Calculated properties

1. Ga3NPAs (Imm2), (010) slab, thickness t = 3.7 Å: mBEEF electron affinity χ 4.2 eV
2. Sc2Zn3Si (Fmmm), neutral Zn vacancy (site 2 of 2), 36-atom cell: GGA-PBEsol near-Fermi-level density of states (DOS, window half-width ≈ 0.4 eV) 0.551 states/eV per atom
3. Ba3SrMg4 (P4/mmm), neutral Mg vacancy (8-fold site), 32-atom cell: r2SCAN meta-GGA mean outward relaxation of the nearest neighbours around the defect -0.002 Å, maximum displacement of a host atom from its unrelaxed position 0.128 Å
4. L12 VIr3, As at the Ir position, 8.33% As doping: MVS near-Fermi-level density of states (DOS, window half-width ≈ 0.4 eV) 0.640 states/eV per atom, spin polarisation near the Fermi level 50.21 %, M_tot per cell 2.169 μB, largest atomic spin magnetic moment 0.930 μB